{"formula": "amorphous SiO2 with 4.1 OH per nm²", "case": "band of the rock of CH3 bonded to O (2 modes per cell) at the reacting site after the step O-H* + SiMe3(OMe) → O-SiMe2(OMe)* + CH4, 1.5 nm² cell", "xc": "GGA-PBEsol", "remark": "not checked against measurements; one small patch, and a learned potential made the glass; the product may have lower forms", "infrared intensity per cell for polarization perpendicular to the surface [km/mol]": 28}